Computed values

crystal & space group & case & method & result \\
\hline
cubic CuAuBe$_{2}$ & Fm$\bar{3}$m, no. 225 & (331) slab & r²SCAN & E$_{vac}$ − E$_{F}$ 4.77 eV \\
hexagonal ScAlO$_{3}$ & P$\bar{6}$m2, no. 187 & - & HSE06 & calculated band gap 5.61 eV \\
monoclinic Pt$_{3}$IrS$_{8}$ & P2/m, no. 10 & - & r²SCAN & ρ 7.43 g/cm3; energy above the convex hull of competing phases 22 meV per atom; cohesive energy 4.43 eV per atom \\
orthorhombic Tl$_{2}$VO$_{3}$ & Pnma, no. 62 & - & r2SCAN+U & bulk modulus 21 GPa \\